Simulation summary

crystal  symmetry  system  functional  remark  defect formation energy [eV]
Pt$_{5}$Pd$_{7}$  Cm, no. 8  neutral V$_{Pt}$ defect (site 2 of 5), 36-atom simulation cell, Pd-rich chemical potentials  PET-MAD-S 1.6 (machine-learned potential)  -  1.1
Sc$_{6}$AlN$_{7}$  R$\bar{3}$, no. 148  neutral V$_{N}$ defect (next to 1 Al and 5 Sc), 28-atom supercell, referenced to the pure elements  MACE-MPA-0 (machine-learned potential)  -  3.1
Hf$_{8}$C$_{3}$N$_{2}$  C2/m, no. 12  neutral V$_{Hf}$ defect (next to 3 C and 1 N), 26-atom supercell, referenced to the pure elements  r²SCAN+SOC  doubtful: it includes the strain energy of another functional's geometry  5.0
Sr$_{2}$CdTeO$_{6}$  C2/m, no. 12  neutral V$_{O}$ defect (4-fold site), 30-atom supercell, referenced to the pure elements  HSE  doubtful: it includes the strain energy of another functional's geometry  3.0